Simulation summary

| formula | space group | method | cell volume per atom [Å³ per atom] |
|---|---|---|---|
| GePb2Te3 | P-3m1 | PET-OMAD-S (machine-learned potential) | 30.7 |
| Ba-Rh-Zn compound Ba2Rh2Zn | R-3m | r²SCAN | 33.1 |
| InAuGeO4 | I-4 | GGA-PBEsol | 15.1 |
| Al2ZnSe3S | Cm | r²SCAN | 23.1 |